## AlN (wurtzite), Li content 8.33% and Ta content 8.33% of cation sites, zero stress, single Al40Li4Ta4N48 SQS, lowest-energy unconstrained switching path found, 48 f.u. reversed
LDA results
remark: not checked against measurements
transition-state energy for polarization switching, relative to the initial polar state: 59.6 meV per formula unit